Calculated properties

Compound  Space group  System  Method  Remark  Result  measured
F$_{6}$GaRb$_{3}$  P$\bar{1}$  Cd on the Ga site, on 1 of 4 sublattice sites  WC  -  total spin moment per cell 1 μ_B; highest spin moment of any atom 0.180 μ_B  -
BiO$_{2}$Tb$_{2}$  I4/mmm  (1 0 1) slab, 7.4 Å thick film  GGA-PBEsol  -  calculated E$_{gap}$ 0.00 eV  -
Zn5STe4  Cm  -  r²SCAN  -  lattice constant a 7.291 Å; lattice constant b 21.16 Å; c 4.226 Å  -
L12 FeNi$_{3}$  Pm$\bar{3}$m  -  vdW-DF2  -  density of electronic states g(E) within roughly 0.4 eV on either side of the Fermi level 0.986 states/eV per atom; spin polarisation near the Fermi level -58.09 %; highest spin moment of any atom 2.741 μ_B  ordered moment 2.97 μB (Cu3Au type (L1_2), for Fe, 298 K, neutron diffraction and magnetization)
Sc5AgS8  I-4m2  P substituting for S (next to 4 Sc), 1 in 16  r2SCAN+rVV10+SOC  -  substitution energy 3.36 eV  -
Zr2Ru12Si7  P-6  neutral Ru vacancy (5-fold site), 42-atom cell  GGA-PBEsol  -  density of electronic states g(E) within roughly 0.4 eV on either side of the Fermi level 0.770 states/eV per atom  -
AuBa$_{2}$O$_{4}$  I4/mmm  -  r²SCAN  -  ΔH$_{f}$ -1.82 eV atom⁻¹  -
Ti7TaC4  R3m  neutral C vacancy (next to 6 Ti), 24-atom cell  r2SCAN+SOC  -  density of electronic states g(E) within roughly 0.4 eV on either side of the Fermi level 0.685 states/eV per atom  -
HfS$_{2}$SnTe$_{2}$  P3m1  neutral S vacancy (next to 3 Hf), vs. pure elements, 24 atoms/cell  MACE-MPA-0 (machine-learned potential)  doubtful: it includes the strain energy of another functional's geometry  formation energy 3.71 eV  -
Fe$_{2}$MoPt$_{3}$  P4/mmm  (1 1 0) slab, 5.7 Å thick film  PBEsol+DMFT  -  maximum dynamically screened moment of a d shell in the paramagnetic state 2.868 μ_B; maximum short-time (τ = 0) d-shell moment 2.998 μ_B  -
Ru$_{12}$W  Im$\bar{3}$  (0 0 1) slab, 10.7 Å thick film  r²SCAN  -  work function φ 4.82 eV  -
CdS$_{3}$SeZn$_{3}$  P3m1  neutral Zn vacancy (site 5 of 6), cell size N$_{atoms}$ = 48  r²SCAN  doubtful: the moment doesn't fit the electron count, so bands are partly filled on this k-mesh  total spin moment per cell 0.998 μ_B; highest spin moment of any atom 0.296 μ_B  -
RuNi4Al5  P4/mmm  -  optB88-vdW  -  density of electronic states g(E) within roughly 0.4 eV on either side of the Fermi level 0.439 states/eV per atom  -
Co$_{5}$Ir  P$\bar{6}$2m  (10$\bar{1}$0) slab, 3.8 Å thick film  r²SCAN  -  E$_{surf}$ 2.40 J/m²  -
Cs2PoAt6  Fm-3m  -  r²SCAN  -  electron effective mass 0.21 m0  -
CrInPt$_{6}$  P4/mmm  Nb on the Cr site, on 1 of 4 sublattice sites  r2SCAN+rVV10  -  density of electronic states g(E) within roughly 0.4 eV on either side of the Fermi level 0.756 states/eV per atom; spin polarisation near the Fermi level 31.28 %; total spin moment per cell 9.534 μ_B; highest spin moment of any atom 3.191 μ_B  -
Pt$_{2}$RhRu$_{5}$  P3m1  (11$\bar{2}$0) slab, 5.4 Å thick film  r2SCAN+SOC  doubtful: it includes the strain energy of another functional's geometry  E$_{surf}$ 3.00 J/m²  -
Hf4C2AsS  P-6m2  -  GGA-PBEsol  -  elastic stiffness constant C$_{33}$ 336.8 GPa; elastic stiffness constant C$_{44}$ 162.8 GPa; polycrystalline Poisson's ratio ν (Hill average) 0.228; longitudinal sound speed in the polycrystalline material 5.458 km s⁻¹; transverse sound velocity v$_{t}$ of the polycrystalline aggregate 3.241 km s⁻¹; Debye temperature Θ$_{D}$ from the average sound velocity 433.6 K  -
CaIn$_{4}$Pd  P2$_{1}$/m  neutral Pd vacancy, cell size N$_{atoms}$ = 24  GGA-PBEsol  -  density of electronic states g(E) within roughly 0.4 eV on either side of the Fermi level 0.396 states/eV per atom  -
AlLuMgO$_{4}$  R3m  (11$\bar{2}$0) slab, 6.7 Å thick film  BEEF-vdW  doubtful: it includes the strain energy of another functional's geometry  E$_{surf}$ 1.14 J/m²  -
Ga13Pb2Al10N25  P1  close pair  TASK  -  calculated maximum bandgap in the neighbourhood of the Fermi energy 2.001 eV; calculated highest occupied to lowest unoccupied eigenvalue gap 0.882 eV  -
chalcopyrite AgInS2  I-42d  Zr substituting for In, 1 in 8  HISS  -  calculated maximum bandgap in the neighbourhood of the Fermi energy 1.879 eV; calculated highest occupied to lowest unoccupied eigenvalue gap 0.180 eV; total spin moment per cell 1 μ_B; highest spin moment of any atom 0.532 μ_B  undoped AgInS2 (chalcopyrite, I-42d): band gap 1.9 eV
AlNi$_{7}$  Fm$\bar{3}$m  neutral B interstitial, 32-atom cell, Al-rich growth conditions  GGA-PBEsol  doubtful: the cell's symmetry or starting geometry may have kept it from a lower structure  formation energy 0.57 eV  -
Sr5Nb2V2O15  P3m1  -  PET-OMAD-S (machine-learned potential)  -  Γ-point frequency of the computational cell's topmost phonon branch 863.7 1/cm  -